Computed values

Calculations on C17H10F4N2 in P-1 with r²SCAN+rVV10 yield a mean atoms-in-molecules (AIM) charge on C of 0.28 e, a mean atoms-in-molecules (AIM) charge on H of 0.06 e, a mean atoms-in-molecules (AIM) charge on N of -1.30 e and a mean atoms-in-molecules (AIM) charge on F of -0.68 e.